| Crystal | Space group | System | Functional | Remark | Result |
|---|---|---|---|---|---|
| Ti3W3C2N4 | P63/mmc | interstitial H | r2SCAN | - | binding energy of a single interstitial H atom -1.30 eV; volume change on inserting one H atom 2.7 Å3; total magnetic moment of the cell with one extra H atom relative to the pristine cell 0.00 μ_B |
| Al2Si2O7 | P2_1/c | interstitial H atom | r2SCAN | - | binding energy of a single interstitial H atom -3.05 eV; volume change on inserting one H atom 2.0 Å3; total magnetic moment of the cell with one extra H atom relative to the pristine cell 1 μ_B |
| WNiP2 | P6_3/mmc | interstitial H atom | r2SCAN | - | binding energy of a single interstitial H atom -0.97 eV; volume change on inserting one H atom 2.7 Å3; total magnetic moment of the cell with one extra H atom relative to the pristine cell 0.00 μ_B |
| MnFeGe | P-62m | interstitial H atom | r2SCAN | - | binding energy of a single interstitial H atom -0.18 eV; volume change on inserting one H atom 0.8 Å3; total magnetic moment of the cell with one extra H atom relative to the pristine cell -0.87 μ_B; net magnetic moment reduction caused by one added H atom 0.87 μ_B |
| RuIrTe4 | P2_1/c | interstitial H atom | r2SCAN | - | binding energy of a single interstitial H atom -0.87 eV; volume change on inserting one H atom 3.2 Å3; total magnetic moment of the cell with one extra H atom relative to the pristine cell 0.00 μ_B |
| MnAl2SnN4 | I-4 | interstitial H atom | r2SCAN | - | binding energy of a single interstitial H atom -1.15 eV; volume change on inserting one H atom 0.6 Å3; total magnetic moment of the cell with one extra H atom relative to the pristine cell 1 μ_B |
| Ba6La6RhPd24Zn8 | Pm-3m | interstitial H atom | r2SCAN | - | binding energy of a single interstitial H atom 1.12 eV; volume change on inserting one H atom -6.4 Å3; total magnetic moment of the cell with one extra H atom relative to the pristine cell 0.00 μ_B |
| ordered Ni4Ga0.5Al0.5 | R-3m | interstitial H atom | r2SCAN | - | binding energy of a single interstitial H atom 0.18 eV; volume change on inserting one H atom 2.2 Å3; total magnetic moment of the cell with one extra H atom relative to the pristine cell -0.94 μ_B; net magnetic moment reduction caused by one added H atom 0.94 μ_B |
| WTc2Si | Fm-3m | interstitial H atom | r2SCAN | - | binding energy of a single interstitial H atom -1.20 eV; volume change on inserting one H atom 2.9 Å3; total magnetic moment of the cell with one extra H atom relative to the pristine cell 0.00 μ_B |
| Al3VO6 | R3 | interstitial H atom | r2SCAN+U | - | binding energy of a single interstitial H atom -1.69 eV; volume change on inserting one H atom 5.1 Å3; total magnetic moment of the cell with one extra H atom relative to the pristine cell 1 μ_B |
| sphalerite-type cadmium telluride | - | interstitial H atom | r2SCAN+rVV10 | - | binding energy of a single interstitial H atom -1.96 eV; volume change on inserting one H atom 0.1 Å3; total magnetic moment of the cell with one extra H atom relative to the pristine cell 0.99 μ_B |
| NiSn | P63/mmc | interstitial H | r2SCAN | - | binding energy of a single interstitial H atom -0.41 eV; volume change on inserting one H atom 4.2 Å3; total magnetic moment of the cell with one extra H atom relative to the pristine cell 0.00 μ_B |
| α-tungsten monoboride | - | interstitial H atom | revTPSS | in a cell of 32 atoms | binding energy of a single interstitial H atom -1.82 eV; volume change on inserting one H atom 2.8 Å3 |
| NiPt2Si3 | P2_12_12_1 | interstitial H atom | r2SCAN | - | binding energy of a single interstitial H atom -1.14 eV; volume change on inserting one H atom 5.0 Å3; total magnetic moment of the cell with one extra H atom relative to the pristine cell 0.00 μ_B |
| Mo3Ge2Si4 | I4/mmm | interstitial H atom | r2SCAN | - | binding energy of a single interstitial H atom -1.10 eV; volume change on inserting one H atom 3.0 Å3; total magnetic moment of the cell with one extra H atom relative to the pristine cell 0.00 μ_B |
| MnCoGe | Pnma | interstitial H atom | r2SCAN | - | binding energy of a single interstitial H atom -0.44 eV; volume change on inserting one H atom 5.5 Å3; total magnetic moment of the cell with one extra H atom relative to the pristine cell 0.98 μ_B; net magnetic moment reduction caused by one added H atom -0.98 μ_B |